Within PBEsol, InAl3As2Sb2 (R3m) (-3% biaxial strain in the (0001) plane) is found to have a strain energy per atom of 19.67 meV per atom and a direction-averaged in-plane stress σip (positive for tension) of -4.001 GPa.
Within r2SCAN, Ba2AuP (Fm-3m) (-1.5% biaxial strain in the (111) plane) is found to have a strain energy per atom of 3.036 meV per atom and a direction-averaged in-plane stress σip (positive for tension) of -1.068 GPa.
Within PET-OMat-S (machine-learned potential), Si (C2/m, No. 12) (+2% [100] uniaxial strain, lateral dimensions fixed) is found to have a strain energy per atom of 3.575 meV per atom and a stress along the uniaxial loading direction (positive for tension) of 2.676 GPa.
Within r2SCAN, BeCd3S4 (P-43m) (+1% biaxial strain in the (001) plane) is found to have a strain energy per atom of 0.958 meV per atom and a direction-averaged in-plane stress σip (positive for tension) of 0.686 GPa.
Within r2SCAN, Sn2TaNbO7 (Cm, No. 8) (uniaxial strain ε = +3% along [001]) is found to have a strain energy per atom of 2.869 meV per atom and a stress along the uniaxial loading direction (positive for tension) of 2.112 GPa.
Cd4HgS4Te (Imm2, No. 44) (under biaxial strain of +1% in the (001) plane) was studied in PBEsol, where its strain energy per atom equals 0.740 meV per atom and its direction-averaged in-plane stress σip (positive for tension) equals 0.444 GPa.
Within MEAM (force field), Mo (Im-3m, No. 229) (under biaxial strain of +0.8% in the (110) plane) is found to have a strain energy per atom of 2.840 meV per atom and a direction-averaged in-plane stress σip (positive for tension) of 3.623 GPa.
ZnGaAlS2O2 (C2, No. 5) ((001)-plane biaxial strain: +2%, cell clamped out of plane) was studied in MACE-MPA-0 (machine-learned potential), where its strain energy per atom equals 6.572 meV per atom and its direction-averaged in-plane stress σip (positive for tension) equals 2.918 GPa.
Within r2SCAN, AlSb (F-43m, No. 216) (shear strain of +1.5% between the [110] and [001] directions) is found to have a strain energy per atom of 0.854 meV per atom and a shear stress τ of 0.619 GPa.
Within r2SCAN+D3(BJ)-ATM, ScVO4 (P2/c, No. 13) (uniaxial strain ε = -2.4% along [010]) is found to have a strain energy per atom of 2.679 meV per atom and a stress along the uniaxial loading direction (positive for tension) of -3.678 GPa.
Na2BeGeSe3S (P1, No. 1) (under biaxial strain of +1.5% in the (001) plane) was studied in r2SCAN, where its strain energy per atom equals 2.745 meV per atom and its direction-averaged in-plane stress σip (positive for tension) equals 1.145 GPa.
Within Stillinger-Weber (force field), zinc-blende ZnSe (under biaxial strain of -1% in the (110) plane) is found to have a strain energy per atom of 1.516 meV per atom and a direction-averaged in-plane stress σip (positive for tension) of -1.077 GPa.
MgCd2S3 (I-4m2, No. 119) (uniaxial strain ε = +1.5% along [001]) was studied in r2SCAN, where its strain energy per atom equals 0.434 meV per atom and its stress along the uniaxial loading direction (positive for tension) equals 0.427 GPa.
Within MACE-MPA-0 (machine-learned potential), SrTiF6 (R-3m) (-2.25% biaxial strain in the (0001) plane, other dimensions held) is found to have a strain energy per atom of 6.250 meV per atom and a direction-averaged in-plane stress σip (positive for tension) of -3.499 GPa.
Within vdW-DF-cx, RbAuC2 (P4/mmm) (-1.5% uniaxial strain along [001]) is found to have a strain energy per atom of 7.575 meV per atom and a stress along the uniaxial loading direction (positive for tension) of -6.384 GPa.
Within HSE06, SnGe4Se4Te (R3m, No. 160) (under biaxial strain of -1.5% in the (0001) plane) is found to have a strain energy per atom of 3.030 meV per atom and a direction-averaged in-plane stress σip (positive for tension) of -1.273 GPa.
Within MACE-MPA-0 (machine-learned potential), Sr3PdAs4 (Immm, No. 71) ((001)-plane biaxial strain: +2.4%, cell clamped out of plane) is found to have a strain energy per atom of 9.197 meV per atom and a direction-averaged in-plane stress σip (positive for tension) of 2.129 GPa.
Na (Im-3m) (-2.25% biaxial strain in the (111) plane) was studied in r2SCAN (remark: doubtful: the k-mesh, or the interpolation on it, may be too coarse), where its strain energy per atom equals 1.423 meV per atom.
Mg2ZnO3 (Immm, No. 71) (shear strain of +1.2% between the [010] and [100] directions) was studied in LDA, where its strain energy per atom equals 0.535 meV per atom and its shear stress τ equals 1.569 GPa.
Al2Ga2SbAs3 (Pmm2, No. 25) (under biaxial strain of -0.75% in the (001) plane) was studied in MACE-MPA-0+D3(BJ) (machine-learned potential), where its strain energy per atom equals 0.691 meV per atom and its direction-averaged in-plane stress σip (positive for tension) equals -0.626 GPa.
Within PET-MAD-S 1.6 (machine-learned potential), CuAlGaS3Br (Cm, No. 8) (shear strain of +1.5% between the [001] and [010] directions) is found to have a strain energy per atom of 0.384 meV per atom and a shear stress τ of 0.387 GPa.
CdI2-type SiS2 (uniaxial strain ε = +1.5% along [11-20]) was studied in r2SCAN+rVV10, where its strain energy per atom equals 2.440 meV per atom and its stress along the uniaxial loading direction (positive for tension) equals 2.863 GPa.
Pb3CdS2Se2 (R3m, No. 160) (shear strain of +3.6% between the [11-20] and [1-100] directions) was studied in r2SCAN, where its strain energy per atom equals 1.991 meV per atom and its shear stress τ equals 0.645 GPa.
ZrTi2Se6 (R-3, No. 148) (under biaxial strain of +1.5% in the (0001) plane) was studied in r2SCAN+D3(BJ), where its strain energy per atom equals 4.190 meV per atom and its direction-averaged in-plane stress σip (positive for tension) equals 1.970 GPa.